amorphous In-Ga-Zn oxide (In:Ga:Zn = 5:1:6), In atom (bonded to 5 O; 3.53 Å from the defect) at an O vacancy with one H 3.7 Å away (charge -1; as H on metal; the missing O was bonded to 2 In and 2 Zn; the metals nearest to the vacant site are Zn at 1.8 Å, In at 2.0 Å, Zn at 2.3 Å, In at 2.7 Å and In at 3.4 Å)
functional: LAK on r²SCAN geometries
remark: such values missed their lab check, which had only other elements; a learned potential made the glass; it may ionize in a larger cell; metals trap two of the electrons, and in HSE06 such forms are almost never as stable as charge +1
C_Q(¹¹⁵In): 217 MHz

a-InZnO (In:Zn = 5:1), In atom (with a share of the trapped electrons; neighbours O at 2.04, 2.13, 2.16 and 2.38 Å; nearest metal In at 2.83 Å; 2.45 Å from the defect) at interstitial H (charge -1; as a hydroxyl; nearest metals In at 2.4 Å, Zn at 2.5 Å, In at 2.7 Å, In at 2.9 Å and In at 2.9 Å)
functional: r²SCAN
remark: such values missed their lab check, which had only other elements; a learned potential made the glass; it may ionize in a larger cell; metals trap two of the electrons, and in HSE06 such forms are almost never as stable as charge +1; the sign means little, as η is near 1
C_Q(¹¹⁵In): 185 MHz
EFG asymmetry parameter η: 0.82

amorphous In-Ga-Zn-O (In:Ga:Zn = 5:1:3), In atom (with a share of the trapped electrons; neighbours O at 2.15, 2.16, 2.35 and 2.35 Å; nearest metal Zn at 2.96 Å; 1.63 Å from the defect) at an O vacancy with one H 3.8 Å away (charge -1; as H on metal; the missing O was bonded to 1 Ga and 2 Zn; the metals nearest to the vacant site are In at 1.6 Å, In at 1.8 Å, Zn at 1.9 Å, Zn at 3.5 Å and In at 3.6 Å)
functional: HSE06 on r²SCAN geometries
remark: such values missed their lab check, which had only other elements; a learned potential made the glass; it may ionize in a larger cell; metals trap two of the electrons, and in HSE06 such forms are almost never as stable as charge +1
C_Q(¹¹⁵In): 166 MHz
EFG asymmetry parameter η: 0.40

a-InZnO (In:Zn = 1:1), In atom (bonded to 4 O at 2.03 to 2.13 Å), defect-free, quenched sample 6
functional: LAK on r²SCAN geometries
remark: such values missed their lab check, which had only other elements; a learned potential made the glass
C_Q(¹¹⁵In): -315 MHz

amorphous In-Zn oxide (In:Zn = 1:5), In atom (bonded to 5 O; to 6 O without the defect; 2.45 Å from the defect) at an O vacancy holding two H (charge 0; as two H on metals; the missing O was bonded to 2 In and 2 Zn; nearest metals Zn at 1.9 Å, In at 2.2 Å, In at 2.5 Å, Zn at 2.7 Å and Zn at 3.6 Å)
functional: r²SCAN
remark: such values missed their lab check, which had only other elements; a learned potential made the glass
C_Q(¹¹⁵In): -319 MHz
EFG asymmetry parameter η: 0.66

a-InGaO (In:Ga = 1:2), In atom (bonded to 6 O at 2.06 to 2.38 Å), defect-free, quenched sample 6
functional: r²SCAN with semicore states
remark: such values missed their lab check, which had only other elements; a learned potential made the glass
C_Q(¹¹⁵In): -326 MHz

a-InGaO (In:Ga = 2:1), In atom (bonded to 6 O and 1 H; to 6 O without the defect; 1.94 Å from the defect) at interstitial H (charge -1; as H on metal; nearest metals In at 1.9 Å, In at 1.9 Å, Ga at 2.6 Å, In at 3.2 Å and Ga at 3.3 Å)
functional: HSE06 on r²SCAN geometries
remark: such values missed their lab check, which had only other elements; a learned potential made the glass; usually not the lowest form at this charge; includes a lasting rearrangement of the glass
C_Q(¹¹⁵In): -130 MHz

a-InZnO (In:Zn = 2:1), In atom (bonded to 6 O; 2.90 Å from the defect) at interstitial H (charge +1; as a hydroxyl; nearest metals In at 2.6 Å, In at 2.7 Å, In at 2.7 Å, Zn at 2.8 Å and In at 2.9 Å)
functional: r²SCAN
remark: such values missed their lab check, which had only other elements; a learned potential made the glass; includes a lasting rearrangement of the glass
C_Q(¹¹⁵In): -84 MHz
EFG asymmetry parameter η: 0.49